Computed values

YNi₄Ga₆ intermetallic (space group P6̄m2) was studied in GGA-PBEsol, where its density of states within about 0.4 eV of the Fermi energy equals 0.388 states/eV per atom.
Within OFR2, neutral V_N (next to 4 Mo and 1 Ta) in Ta₂MoN₃ (tantalum molybdenum nitride) (space group Pmc2₁) (24-atom supercell) is found to have a density of states within about 0.4 eV of the Fermi energy of 0.325 states/eV per atom.
Within TASK, the (001) ullmannite-type IrSbS surface (15.1-Å-thick slab) is found to have an ionization potential (IP) of 4.94 eV.
Ag_Hf in rock salt HfN (space group Fm3̄m) (1 out of 27) was studied in PET-MAD-S 1.6 (machine-learned potential), where its substitutional energy equals 4.13 eV.
Ta₃NbW₄ intermetallic (space group I4mm) was studied in MS0, where its density of states within about 0.4 eV of the Fermi energy equals 0.644 states/eV per atom and its excess enthalpy over a mechanical mixture of P4/nmm NbW and P4/nmm TaW equals -1.140 meV atom⁻¹.
Ag_Pt in Mg₄PtSi₂ (magnesium platinum silicide) (space group R3̄m) (1 out of 4) was studied in r²SCAN, where its lattice parameter along the a axis equals 4.407 angstrom, its unit-cell parameter c equals 25.34 angstrom, its average distance from the impurity site to the 2 nearest atoms equals 2.422 angstrom and its relative variation of the volume per atom equals 0.782 %.
CoNiCu₂ intermetallic (space group R3m) was studied in HSE06, where its calculated Eg equals 0.00 eV.
A neutral Zn-on-Te antisite (site 3 of 3) in MgZn3SeTe3 (space group R3m) (32-atom cell) was studied in r2SCAN0 (remark: doubtful), where its total spin moment ms of the cell equals 0.250 μ_B and its maximum site-projected spin moment equals 0.036 μ_B.
A sheet of MoReS₃Te (space group Pm) (1-layer) was studied in rVV10, where its formation enthalpy equals -0.37 eV per atom.
Within GW (G₀W₀@r2SCAN), Ba₃SiO₅ (space group I4/mcm) is found to have a calculated largest gap near EF of 5.100 eV and a calculated energy gap between occupied and unoccupied states of 5.100 eV.
Within SOGGA, the (100) facet of LaPdNiGe₂ (lanthanum palladium nickel germanide) (space group P4/nmm) (4.2-Å-thick slab) is found to have a calculated Eg of 0.00 eV.
Within r²SCAN, Ca_K in Rb₂KNbO₄ (rubidium potassium niobium oxide) (space group I4̄2m) (1 out of 4) (remark: doubtful: the moment doesn't fit the electron count, so bands are partly filled on this k-mesh) is found to have a total spin moment ms of the cell of 0.778 μ_B and a maximum site-projected spin moment of 0.074 μ_B.